First-principles data

compound; symmetry; case; functional; remark; result; measured
2H-WSSe; P63mc; sheet, 2 layers; r²SCAN+D3(BJ); -; hole effective mass mh* harmonically averaged over directions 1.161 m₀; -
monoclinic MgCdZn2Se3S; Cm; -; DFT-LDA; -; "hole effective mass mh* harmonically averaged over directions 0.281 m₀; formation energy referenced to the Cm phases of MgCdZn2Se4 and MgCdZn2S4 -5.178 meV/atom"; -
triclinic Zn4SnGeSi2N8; P1; -; DFT-LDA; -; hole effective mass mh* harmonically averaged over directions 0.631 m₀; -
cubic ordered Na0.25Li0.75I; Pm-3m; -; GGA-PBEsol; doubtful; hole effective mass mh* harmonically averaged over directions 0.669 m₀; -
cubic Ca3ZnF8; Pm-3m; -; GGA-PBEsol; -; "hole effective mass mh* harmonically averaged over directions 2.919 m₀; highest Gamma-point phonon wavenumber of the calculated cell 410.3 1/cm"; -
monoclinic SnGeSi2O8; C2; -; DFT-LDA; -; "hole effective mass mh* harmonically averaged over directions 2.580 m₀; formation energy referenced to the C2221 phases of SnSiO4 and GeSiO4 0.756 meV/atom"; -
orthorhombic HfTiN2Cl2; Pmm2; -; PBE+D3(BJ); doubtful; hole effective mass mh* harmonically averaged over directions 0.418 m₀; -
orthorhombic Pb2HfZrS6; Pmc2_1; -; WC; -; hole effective mass mh* harmonically averaged over directions 0.571 m₀; -
triclinic In2GaAlSe4S2; P1; -; r²SCAN; -; "hole effective mass mh* harmonically averaged over directions 0.596 m₀; formation energy referenced to the R3 phases of In2GaAlSe6 and In2GaAlS6 9.638 meV/atom"; -
SnSSe; Cm; sheet, 2 layers; PBE+D3(BJ); -; hole effective mass mh* harmonically averaged over directions 0.353 m₀; -
monoclinic InGaSeTe; Cm; -; PBE+D3(BJ); -; hole effective mass mh* harmonically averaged over directions 0.150 m₀; -
monoclinic LiZnPTe2Se2; C2; -; rev-vdW-DF2; -; "hole effective mass mh* harmonically averaged over directions 0.587 m₀; formation energy referenced to the I-4 phases of LiZnPTe4 and LiZnPSe4 5.070 meV/atom"; -
monoclinic InGa2Al3P6; Cm; -; r²SCAN; -; hole effective mass mh* harmonically averaged over directions 0.373 m₀; -
hexagonal WS2; P6_3/mmc; two-dimensional crystal, 2L; MS2; -; hole effective mass mh* harmonically averaged over directions 0.868 m₀; -
trigonal MgCdZn2O4; P3m1; -; DFT-LDA; -; hole effective mass mh* harmonically averaged over directions 0.550 m₀; -
monoclinic ZrSi2GeO8; P2/m; -; DFT-LDA; -; hole effective mass mh* harmonically averaged over directions 1.563 m₀; -
rhombohedral Mg2CdZnO4; R-3m; -; GGA-PBEsol; doubtful; hole effective mass mh* harmonically averaged over directions 1.074 m₀; -
monoclinic MgGeO3; C2/m; -; r²SCAN; doubtful; hole effective mass mh* harmonically averaged over directions 3.024 m₀; -
monoclinic HfWN2O2; C2/m; -; GGA-PBEsol; doubtful: the differences between the cells may be largely numerical noise or rounding; hole effective mass mh* harmonically averaged over directions 1.711 m₀; -
orthorhombic SnSe; Pnma; -; optB88-vdW; -; hole effective mass mh* harmonically averaged over directions 0.331 m₀; hole mass 0.15 m_e (orthorhombic, density-of-states)
monoclinic HgMg4ZnS4Se2; Cm; -; r²SCAN+D4; -; hole effective mass mh* harmonically averaged over directions 0.623 m₀; -
MgZn3O4; Pm; -; mBJ; -; hole effective mass mh* harmonically averaged over directions 1.187 m₀; -
monoclinic Al7InP2As2Sb4; Cm; -; PBE+D3; -; "hole effective mass mh* harmonically averaged over directions 0.246 m₀; formation energy referenced to the Pm phases of In4PAsSb2 and Al4PAsSb2 11.93 meV/atom"; -
Y3In2Ga3N8; Cm; -; GGA-PBE; -; hole effective mass mh* harmonically averaged over directions 1.460 m₀; -
orthorhombic ZrGe2O6; C222; -; GGA-PBE; doubtful; hole effective mass mh* harmonically averaged over directions 2.857 m₀; -
Hf2TiS3Se3; Cm; -; r²SCAN+D3(BJ); -; hole effective mass mh* harmonically averaged over directions 0.263 m₀; -
hexagonal Na3I2Br; P-6m2; -; GGA-PBEsol; -; hole effective mass mh* harmonically averaged over directions 0.846 m₀; -
monoclinic ordered Sb2S1.5Se1.5; P2/m; two-dimensional crystal, 3L; PBE+D3(BJ); doubtful: the gap is so narrow that the bands may be inverted; hole effective mass mh* harmonically averaged over directions 0.515 m₀; -
monoclinic Sc2GeSiO7; Cm; -; r²SCAN; doubtful; hole effective mass mh* harmonically averaged over directions 3.123 m₀; -
monoclinic HfSn2Se6; C2/m; two-dimensional crystal, 2L; optB88-vdW; -; hole effective mass mh* harmonically averaged over directions 0.279 m₀; -
monoclinic WMoS3Se; Cm; two-dimensional crystal, 2L; PBE+D3(BJ); -; hole effective mass mh* harmonically averaged over directions 1.075 m₀; -
cristobalite-type GeO2; P4_12_12; -; GGA-PBEsol; -; hole effective mass mh* harmonically averaged over directions 2.857 m₀; -